First-principles data

According to DFT (PBEsol), the gallium lutetium oxide GaLuO3 [No. 161] has a static dielectric constant κ of 15.8.

According to DFT (PBEsol), ordered AlP0.5As0.5 [No. 160] has a static dielectric constant κ of 11.0.

According to DFT (PBEsol), orthorhombic silver aluminate (-2.4% (010) biaxial strain) (remark: doubtful) has a static dielectric constant κ of 9.4.

At the DFT (PBE) level, ordered Mg0.25Zn0.75O [No. 121] (+1.5% (001) biaxial strain) (remark: doubtful) shows a static dielectric constant κ of 9.1.

At the DFT (PBEsol) level, ordered Ga0.25Al0.75N [No. 6] (+2.25% (001) biaxial strain) shows a static dielectric constant κ of 9.4.

According to DFT (PBEsol), Na2CaOF2 [No. 123] (-0.5% (001) biaxial strain) has a static dielectric constant κ of 6.0.

According to DFT (PBEsol), wurtzite ZnS [P63mc] has a static dielectric constant κ of 8.9. In experiments on ZnS (phase not stated), the static permittivity is 8.7 (polycrystal, static (0 Hz)).

At the DFT (PBE) level, tungsten dinitride (WN2) [No. 187] shows a static dielectric constant κ of 13.9.